compound	symmetry	system	theory	substitutional energy [eV]
tetragonal SrZnBiF	P4/nmm	bismuth-site germanium, 1 in 8	HSE06	0.3